First-principles data

Within r2SCAN, an O atom (bonded to 3 In and 1 Zn; 3.40 Å from the defect) at an O vacancy (charge +2; the missing O was bonded to 1 In, 1 Ga and 2 Zn; nearest metals Zn at 1.9 Å, In at 2.4 Å, Zn at 2.8 Å, Ga at 2.8 Å and Ga at 3.6 Å) in amorphous In-Ga-Zn oxide (In:Ga:Zn = 2:1:1) (remark: not checked against measurements; a learned potential made the glass; includes a lasting rearrangement of the glass; without the cell's charged background, about 0.2 eV higher per unit of positive charge; with the core hole its sign may differ) is found to have an initial-state O 1s binding-energy shift (relative to its element's mean in the defect-free film) of 0.09 eV and an initial-state O 1s binding-energy shift (relative to the same atom without the defect) of -0.12 eV.